Hf2Nb2O9 in Ima2 / r2SCAN+rVV10 / mass per unit volume: 8.53 g/cm3 / energy relative to the most stable decomposition products: 8 meV per atom / crystal binding energy relative to isolated atoms: 7.40 eV per atom
Ta4OsIr2Pd in P4/mmm / r²SCAN / mass per unit volume: 18.34 g/cm3 / crystal binding energy relative to isolated atoms: 7.75 eV per atom / electronic DOS g(E_F): 0.64 per eV per atom
CeLi2As2 in P-3m1 / r²SCAN / mass per unit volume: 4.68 g/cm3 / energy relative to the most stable decomposition products: 12 meV per atom / crystal binding energy relative to isolated atoms: 3.72 eV per atom
In3CsO5 in Pnma / r²SCAN / mass per unit volume: 6.55 g/cm3 / energy relative to the most stable decomposition products: -23 meV per atom
AlCoNiO4 in P4_122 / r2SCAN+U / mass per unit volume: 5.33 g/cm3 / energy relative to the most stable decomposition products: 25 meV per atom
B4C3 in P6_3/m / r²SCAN / mass per unit volume: 2.40 g/cm3 / crystal binding energy relative to isolated atoms: 6.72 eV per atom
strontium disilicide in P6_3/mmc / r²SCAN / mass per unit volume: 3.44 g/cm3 / energy relative to the most stable decomposition products: 38 meV per atom / crystal binding energy relative to isolated atoms: 4.10 eV per atom / electronic DOS g(E_F): 0.28 per eV per atom [observed: SrSi2 (cubic, P4332): density = 3.35 g/cm³]
cobalt monoselenide in P6_3mc / r2SCAN+rVV10 / mass per unit volume: 5.48 g/cm3 / crystal binding energy relative to isolated atoms: 4.10 eV per atom [observed: CoSe (NiAs type, P63/mmc): density = 7.65 g/cm³; CoSe (P63/mmc): cohesive energy = 721 kJ/mol (heats of formation)]
Rh4Eu3La4Te5 in R-3m / PBE / mass per unit volume: 7.16 g/cm3 / energy relative to the most stable decomposition products: 16 meV per atom / electronic DOS g(E_F): 0.37 per eV per atom
MnLiCs2O4 in Cmc2_1 / r2SCAN+U / mass per unit volume: 4.39 g/cm3 / energy relative to the most stable decomposition products: -6 meV per atom
ReVCl6 in Pnnm / r2SCAN+U / mass per unit volume: 3.41 g/cm3
Li5OBr3 in P4/mmm / PBE / mass per unit volume: 3.22 g/cm3 / energy relative to the most stable decomposition products: 21 meV per atom / crystal binding energy relative to isolated atoms: 3.34 eV per atom